Calculated properties

Pt2Ga3 in P-3m1, point defect Sn_Ga (11-fold site), 16.7% Sn doping by DFT-PBE => density of states within about 0.4 eV of the Fermi level 0.198 states/eV per atom
CSi3 in P3m1, point defect As_C (site 1 of 2), site fraction 1/8 by DFT (LDA) => density of states within about 0.4 eV of the Fermi level 0.153 states/eV per atom
FeAg3 in Pm-3m by DFT-r2SCAN (remark: not the ground state) => density of states within about 0.4 eV of the Fermi level 0.953 states/eV per atom, spin polarisation near the Fermi level -71.94 %, largest spin moment on one atom 3.091 μB
Ge2Si5C in Pm by DFT-PBE => density of states within about 0.4 eV of the Fermi level 0.133 states/eV per atom
NbWC2 in P-6m2 by DFT-PBE => density of states within about 0.4 eV of the Fermi level 0.344 states/eV per atom
cubic NiAs2 by DFT-PBE => density of states within about 0.4 eV of the Fermi level 0.306 states/eV per atom
Ni3Al4 in P-1 by DFT (LDA) => density of states within about 0.4 eV of the Fermi level 0.500 states/eV per atom
CaRhO3 in Cmcm, point defect N_O (4-fold site), 8.33% N doping by SCAN (remark: doubtful: the run may have ended in a false, metastable or unconverged electronic or spin state) => density of states within about 0.4 eV of the Fermi level 0.473 states/eV per atom, net spin moment of the cell 0.001 μB, largest spin moment on one atom 0.000 μB